According to HSE, In2AsP in P4/mmm (1 + 1 superlattice) has a D(E) averaged from about 0.4 eV below to about 0.4 eV above EF of 0.404 states/eV per atom.
According to TPSS, the silver platinum boride AgPtB in P-6m2, no. 187 (m/n superlattice, m = 2, n = 2) has a D(E) averaged from about 0.4 eV below to about 0.4 eV above EF of 0.301 states/eV per atom.
According to rVV10, TaNbTe4 in P3m1 (4 + 4 superlattice) has a D(E) averaged from about 0.4 eV below to about 0.4 eV above EF of 0.776 states/eV per atom.
According to HSE, TiNb2Cd in P42/mmc has a D(E) averaged from about 0.4 eV below to about 0.4 eV above EF of 0.909 states/eV per atom.
At the r2SCAN+SOC level, hafnium indium carbide in R-3m, no. 166 shows a D(E) averaged from about 0.4 eV below to about 0.4 eV above EF of 0.248 states/eV per atom.
At the AM05 level, rock salt mercuric sulfide in Fm-3m, no. 225 shows a D(E) averaged from about 0.4 eV below to about 0.4 eV above EF of 0.406 states/eV per atom.
According to OFR2, the V-Pd-Ir-Pt compound VPdIr2Pt2 in Cm, no. 8 (m/n superlattice, m = 2, n = 2) has a D(E) averaged from about 0.4 eV below to about 0.4 eV above EF of 1.089 states/eV per atom.
According to AM05, the Pt-Cu-Au compound Pt2Cu3Au3 in P2/m, no. 10 (m/n superlattice, m = 1, n = 1) has a D(E) averaged from about 0.4 eV below to about 0.4 eV above EF of 0.377 states/eV per atom.
According to BLYP, CuCo2Sn in P4/mmm has a D(E) averaged from about 0.4 eV below to about 0.4 eV above EF of 1.124 states/eV per atom, a spin polarization near the Fermi level of -53.68 % and a maximum site-projected spin moment of 0.614 Bohr magnetons.
According to r²SCAN, the titanium vanadium boride TiVB2 in P21/m, no. 11 (m/n superlattice, m = 4, n = 4) has a D(E) averaged from about 0.4 eV below to about 0.4 eV above EF of 0.427 states/eV per atom.
At the WC level, the Nb-Pd-Pt compound Nb2Pd3Pt3 in Pmmm, no. 47 (m/n superlattice, m = 1, n = 1) shows a D(E) averaged from about 0.4 eV below to about 0.4 eV above EF of 0.525 states/eV per atom.
According to GGA-PBEsol, the Hf-Sc-Cu compound HfSc2Cu in P4/mmm, no. 123 has a D(E) averaged from about 0.4 eV below to about 0.4 eV above EF of 1.109 states/eV per atom.
At the HISS level, the Cu-Ti-In compound Cu6TiIn in Pmm2, no. 25 (m/n superlattice, m = 1, n = 1) shows a D(E) averaged from about 0.4 eV below to about 0.4 eV above EF of 0.292 states/eV per atom.
At the GGA-PBEsol level, the Y-Ni-In compound YNi2In in Pmma, no. 51 shows a D(E) averaged from about 0.4 eV below to about 0.4 eV above EF of 0.684 states/eV per atom, a Hill shear modulus of 50.31 GPa, an E_Hill of 129.7 GPa, an isotropic Poisson ratio (VRH) of 0.289, a polycrystalline P-wave velocity of 4.681 km/s and a shear sound speed (polycrystalline) of 2.549 km/s.
At the HSE level, the hafnium niobium silicide HfNbSi in Ima2, no. 46 shows a D(E) averaged from about 0.4 eV below to about 0.4 eV above EF of 0.445 states/eV per atom.
According to TASK, the zirconium niobium molybdenum silicide ZrNbMo2Si2 in Pmn21, no. 31 has a D(E) averaged from about 0.4 eV below to about 0.4 eV above EF of 0.527 states/eV per atom.
According to GGA-PBEsol, CuAl2Ru2 in P4/m (1 + 1 superlattice) has a D(E) averaged from about 0.4 eV below to about 0.4 eV above EF of 0.639 states/eV per atom.
According to DFT-LDA, the strontium nickel gallium germanide Sr2Ni4GaGe in Pmm2, no. 25 (m/n superlattice, m = 1, n = 1) (remark: doubtful: the average over energy may be far from the value at the Fermi level itself, and can even change the other way) has a D(E) averaged from about 0.4 eV below to about 0.4 eV above EF of 0.505 states/eV per atom.
According to HSE, D03 W3Ta has a D(E) averaged from about 0.4 eV below to about 0.4 eV above EF of 0.327 states/eV per atom.
According to r2SCAN+rVV10, ordered ZrIn0.5Al0.25Ga0.25 in Cmmm, no. 65 (m/n superlattice, m = 1, n = 1) has a D(E) averaged from about 0.4 eV below to about 0.4 eV above EF of 0.625 states/eV per atom.
At the r²SCAN level, the nickel tin bismuth antimonide Ni4SnBiSb2 in Pmm2, no. 25 (m/n superlattice, m = 2, n = 2) shows a D(E) averaged from about 0.4 eV below to about 0.4 eV above EF of 0.517 states/eV per atom.
According to GGA-PBEsol, the Sn-Au compound SnAu in P6/mmm, no. 191 (m/n superlattice, m = 1, n = 1) has a D(E) averaged from about 0.4 eV below to about 0.4 eV above EF of 0.497 states/eV per atom.
At the rSCAN level, ordered Hf0.5Zr0.5TiGe in P21/m, no. 11 (m/n superlattice, m = 2, n = 2) shows a D(E) averaged from about 0.4 eV below to about 0.4 eV above EF of 0.756 states/eV per atom.
At the BEEF-vdW level, the Nb-V-Pd-In compound Nb2V2PdIn in Cmm2, no. 35 (m/n superlattice, m = 2, n = 2) shows a D(E) averaged from about 0.4 eV below to about 0.4 eV above EF of 0.861 states/eV per atom.